First-principles data

ordered WS1.75Se0.25 [No. 156], neutral sulfur vacancy defect (site 5 of 7), 48-atom cell, chemical potentials of the pure elements / PBE+D3(BJ) / E_form 3.57 eV
ordered Ta0.5Nb0.5C (11-20) surface [No. 166], 4.8 Å thick / GGA-PBE / mean density of states in a window of roughly ±0.2 eV centred on EF 0.590 states/eV per atom
As2Ga2InP [No. 156], silicon substitutional on gallium (next to 1 As and 3 P), dopant: Si, 25% / GGA-PBE / a-axis length 4.141 Å / c 9.890 Å / mean dopant–neighbour distance over the 4 closest atoms 2.423 Å / atomic volume change ΔΩ/Ω0 -0.654 %
CuNbO3 [R-3c], (11-20) surface, 5.1 Å film / AM05 / conduction band minimum below the vacuum level 3.93 eV
BrClZr [No. 129] / GGA-PBE / mean density of states in a window of roughly ±0.2 eV centred on EF 1.577 states/eV per atom
ordered Cd0.5Zn0.5S (11-20) surface [No. 160], 7.9 Å thick / DFT-LDA / E_surf 0.49 J m⁻²
ordered Zr0.25Ti0.75O2 [No. 6], fluorine substitutional on oxygen (site 6 of 8), dopant: F, 6.25% / PW91 / computed widest band gap in the vicinity of the Fermi level 3.123 eV / computed gap between the highest occupied and lowest unoccupied levels 0.000 eV
BiO4Sb [No. 65], neutral bismuth vacancy defect, 24 atoms per supercell / r²SCAN (remark: doubtful: the moment doesn't fit the electron count, so bands are partly filled on this k-mesh) / total magnetization of the cell 0.559 Bohr magnetons / largest single-site spin moment (m_max) 0.063 Bohr magnetons
skippenite (Bi2Se2Te) [No. 166], arsenic substitutional on selenium, dopant: As, 25% / PBE+D3(BJ) (remark: doubtful) / c 28.76 Å
Co4Ag3Pd [R-3m] / GGA-PBEsol / mean density of states in a window of roughly ±0.4 eV centred on EF 1.197 states/eV per atom / spin polarization around the Fermi energy -75.46 % / largest single-site spin moment (m_max) 1.801 Bohr magnetons
NbO4Y (001) surface [No. 13], 10.5 Å thick / MACE-MPA-0 (machine-learned potential) / E_surf 0.84 J m⁻²
Na2Zn2S3 [P21/c], Pb substituting for Na, 1 in 8 / PW91 / total magnetization of the cell 1 Bohr magnetons / largest single-site spin moment (m_max) 0.179 Bohr magnetons
ordered Sn0.2Ge0.8Se0.4Te0.6 (010) surface [No. 8], 8.2 Å thick / rSCAN (remark: doubtful: it includes the strain energy of another functional's geometry) / E_surf 0.17 J m⁻²
α-Sn (110) surface [No. 227], 7.0-Å-thick slab passivated with hydrogen / GGA-PBE / slab thickness between the outermost non-H nuclei 4.572 Å / closest contact distance among atoms other than hydrogen 2.847 Å
CTi [No. 166], +3% biaxial strain in the (111) plane / GGA-PBEsol / a-axis length 3.128 Å / c 7.298 Å
ZrMoSe2Te2 [Pm], sheet, 2 layers / rev-vdW-DF2 / computed band gap 0.00 eV
ordered Ga0.8Al0.2As0.8Sb0.2 (010) surface [No. 8], 4.1 Å thick / r2SCAN+rVV10 / conduction band minimum below the vacuum level 3.68 eV
BaGa2H2 [No. 164], carbon substitutional on hydrogen, 1 out of 12 / GGA-PBE / a-axis length 4.534 Å / c 5.194 Å / average distance from the impurity site to its closest neighbour 1.900 Å / atomic volume change ΔΩ/Ω0 4.304 %
AsBe6BiP2 [No. 42] / GGA-PBE / mean interatomic distance between bismuth and its 6 nearest neighbouring atoms 2.530 Å
ordered In0.5Al0.5Sb0.5As0.5 (11-20) surface [No. 156], 15.3 Å thick / vdW-DF-C09 / computed band gap 0.56 eV
Ta3NbN4O4 [Cm] / GGA-PBEsol / harmonic average of the effective mass of holes over crystal directions 1.062 m₀
C6Si5Sn [No. 156], nitrogen substitutional on carbon (site 1 of 6), dopant: N, 4.17% / r2SCANh (remark: doubtful) / total magnetization of the cell 0.500 Bohr magnetons / largest single-site spin moment (m_max) 0.010 Bohr magnetons
corundum-type In2O3 (0001) surface, 9.7 Å thick / HSE06@PBE / computed band gap 2.86 eV [lab value: bulk In2O3 (corundum type, R-3c): band gap = 3.0 eV (approximate)]
As2Te3 [No. 12] / PBE0@PBE / computed band gap 0.96 eV [lab value: band gap = 1.0 eV (298 K)]
ferroelectric orthorhombic O2Zr (100) surface, 5.3 Å thick / GGA-PBEsol / E_surf 1.28 J m⁻² [lab value: O2Zr (monoclinic, P21/c): mean surface energy = 2.9 J/m² (surface enthalpy, hydrated surface, averaged over facets, calorimetry on nanoparticles)]
As2BaCu2 [No. 139] / DFT-LDA (remark: doubtful: it includes the strain energy of another functional's geometry) / formation enthalpy -0.56 eV per atom
HgPb2S4Sn [No. 10] / HSE / computed band gap 0.00 eV
ordered Mg0.75Zn0.25SiN2 [No. 1], neutral nitrogen vacancy defect (site 2 of 8), 32-atom cell, chemical potentials of the pure elements / MACE-MPA-0+D3(BJ) (machine-learned potential) / E_form 4.71 eV
β-N4Si3 (0001) surface [No. 176], 4.4 Å thick / r²SCAN / VBM depth below vacuum 6.02 eV
ordered Sn0.5Ge0.5 [No. 216] / SevenNet-0 (machine-learned potential) / formation enthalpy 0.04 eV per atom
beta-Ga2O3 (001) surface, 22.6 Å thick / r2SCAN+D3(BJ) / VBM depth below vacuum 7.06 eV
L12 AuAg3 [Pm-3m], (111) surface, 4.8 Å film / PBE+D4 (remark: doubtful) / mean density of states in a window of roughly ±0.2 eV centred on EF 0.281 states/eV per atom